Sc$_4$Sn$_2$S$_7$N (No. 42) (two dopants in close proximity) was studied in GGA-PBEsol (remark: doubtful: the average over energy may be far from the value at the Fermi level itself, and can even change the other way), where its density of states within about 0.4 eV of the Fermi level equals 0.280 states/eV per atom.

The (010) facet of fergusonite LuNbO$_4$ (thickness t = 16.2 Å) was studied in r2SCAN meta-GGA, where its surface energy equals 1.35 J/m2.

Within r2SCAN meta-GGA, the (001) facet of Au$_3$Ag$_2$Zn$_2$ (No. 12) (thickness t = 18.9 Å) is found to have a density of states within about 0.2 eV of the Fermi level of 0.298 states/eV per atom.

Within GGA-PBEsol, the (101) facet of Sr$_5$Mg$_4$Zn (No. 123) (thickness t = 8.0 Å) is found to have a work function of 2.92 eV.

A neutral W-on-Ta antisite in TaW$_2$Mo (No. 71) (36-atom simulation cell) was studied in r2SCAN meta-GGA, where its mean outward shift of the defect site's first shell of neighbours equals -0.019 Å and its largest shift of a host atom equals 0.024 Å.

The (110) facet of fluorite-type HgF$_2$ (thickness t = 15.7 Å) was studied in HSE06 hybrid DFT, where its electron affinity equals 5.63 eV.

Mg2LaPt2 (I4/mmm) was studied in HSE06 hybrid DFT (remark: doubtful: it includes the strain energy of another functional's geometry), where its formation energy equals -1.00 eV/atom.

Within DFT-LDA, the (101) facet of Cs$_2$TeCl$_4$I$_2$ (No. 139) (thickness t = 6.3 Å) is found to have an ionization potential of 6.14 eV.

The (100) facet of Al$_2$MoO$_6$ (No. 136) (thickness t = 4.5 Å) was studied in HSE12s, where its ionization potential equals 8.86 eV.

Within GGA-PBEsol, MgIr8 (I4/mmm) is found to have a calculated band gap of 0.00 eV.

The (110) facet of TaSe$_4$ (No. 124) (thickness t = 8.3 Å) was studied in r2SCAN meta-GGA (remark: doubtful), where its density of states within about 0.2 eV of the Fermi level equals 0.333 states/eV per atom.

A Ge atom occupying an Al lattice site in Sc$_3$AlO (No. 221) (on 1 of 8 sublattice sites) was studied in optB88-vdW, where its density of states within about 0.4 eV of the Fermi level equals 0.692 states/eV per atom.

Within HSE12s, the (11-20) surface of RaPbTeO6 (P312) (5.5 Å film) (remark: doubtful: it includes the strain energy of another functional's geometry) is found to have a surface energy of 0.82 J/m2.

A two-dimensional crystal of Bi$_2$Te$_3$ (No. 160) (3-layer stack) was studied in HISS (remark: doubtful), where its electron affinity equals 4.49 eV. Experiment gives Bi2Te3 (R-3m) an electron affinity of 5.2 eV.

Within GGA-PBEsol, Fe$_3$Sn (No. 221) is found to have a lattice constant a of 3.757 Å, a density of 8.962 g/cm³, a mean distance to the nearest neighbour of 2.657 Å and a shortest distance between two atoms of 2.657 Å.

ZrN (No. 139) (with +1.6% equibiaxial strain applied parallel to (001)) was studied in optB88-vdW, where its density of states within about 0.4 eV of the Fermi level equals 0.319 states/eV per atom.

V4Pd4AgAu3 (C2) was studied in GGA-PBEsol (remark: doubtful), where its mean distance from Au to its 12 nearest neighbours equals 2.750 Å and its mean distance from Ag to its 12 nearest neighbours equals 2.752 Å.

Within r2SCAN meta-GGA, In$_5$N$_4$P (No. 8) is found to have a density of states within about 0.4 eV of the Fermi level of 0.070 states/eV per atom.

Within vdW-DF-C09, a Bi atom occupying a Cd lattice site (next to 2 S and 2 Se) in Cd$_4$S$_3$Se (No. 115) (on 1 of 16 sublattice sites) is found to have a calculated widest gap near the Fermi level of 0.952 eV and a calculated gap between filled and empty levels of 0.000 eV.

BaAu$_4$As$_2$ (No. 12) was studied in MACE-MPA-0 (machine-learned potential), where its bulk modulus equals 42 GPa.

Within r2SCAN meta-GGA, an Ag atom occupying an Au lattice site (next to 6 Al) in Sr$_2$Au$_5$Al$_5$ (No. 47) (on 1 of 10 sublattice sites) is found to have a substitution energy of 0.74 eV.

CaNd$_2$Ni$_4$Ga$_2$ (No. 12) was studied in r2SCAN meta-GGA, where its magnetic moment equals 0.74 μB/atom.

The (100) facet of In$_2$Al$_3$P$_2$As$_3$ (No. 44) (thickness t = 4.1 Å) was studied in GGA-PBEsol, where its ionization potential equals 5.26 eV.

Within r2SCAN meta-GGA, a neutral Mg monovacancy in MgZn$_5$O$_6$ (No. 115) (48-atom simulation cell) is found to have a net spin moment of the cell of 2 μB and a largest spin moment on one atom of 0.401 μB.

The (010) surface of CuInSTe (Cc) (4.1 Å film) was studied in HSE06 hybrid DFT, where its ionization potential equals 5.65 eV.

Au4Li3 (Immm) was studied in DFT-LDA, where its density of states within about 0.4 eV of the Fermi level equals 0.250 states/eV per atom.

Within GGA-PBEsol, a Sb atom occupying a Bi lattice site in CsLiTlBi (No. 160) (on 1 of 8 sublattice sites) is found to have a calculated widest gap near the Fermi level of 0.356 eV and a calculated gap between filled and empty levels of 0.356 eV.

Within r2SCAN+D3(BJ), a B atom occupying a Ga lattice site in hexagonal GaS (on 1 of 16 sublattice sites) is found to have a lattice constant a of 3.545 Å, a lattice constant c of 15.41 Å, a mean distance from the doped site to its 4 nearest neighbours of 2.044 Å and a change in volume per atom of -2.476 %.

Within PBEsol+D3(BJ), Cd$_2$Zn$_3$S$_5$ (No. 5) is found to have a calculated smallest direct gap of 1.450 eV.

Within GGA-PBEsol, ZrRuP (No. 157) (remark: doubtful: the average over energy may be far from the value at the Fermi level itself, and can even change the other way) is found to have a density of states within about 0.4 eV of the Fermi level of 0.516 states/eV per atom.

IrNi$_3$ (No. 123) was studied in r2SCAN+rVV10, where its density of states within about 0.4 eV of the Fermi level equals 1.204 states/eV per atom, its spin polarisation near the Fermi level equals -40.28 % and its largest spin moment on one atom equals 0.813 μB.

Within GGA-PBEsol, BaLaBi (No. 139) is found to have a bulk modulus of 33 GPa.